| Compound | System | Functional | Remark | Result |
|---|---|---|---|---|
| α-cristobalite SiO2(101) with 4.9 single silanols per nm² | C atom (in C11H24N3Zr; bonded to H, 2 C and Zr; one of 5 alike) of reacted ZrCp(NMe2)3 (turned into C11H24N3Zr (with H from the slab, on O)), coverage 0.61 per nm² | r2SCAN ΔSCF on r2SCAN+rVV10 geometries | its lab check passed, but had no case like this; other products may be lower | C 1s BE (vs. E_vac of the adsorbate-free surface, one-point calibration to experiment) 290.37 eV |
| Ir(111), with a quarter layer of O in fcc hollows (2×2) | C atom (in C14H17Ru; bonded to 2 H and C, and to Ir of the surface) of the adsorbed product of the step Ru(EtCp)2 → C14H17Ru* + H* (Ru(EtCp)2 dissociates at a C-H bond of an ethyl's CH3), coverage 0.98 per nm² | PBEsol ΔSCF on r2SCAN+rVV10 geometries | its lab check passed, but had no case like this; the product may have lower forms | C 1s XPS peak position on a Fermi-referenced binding-energy scale calibrated with one measured line 282.95 eV |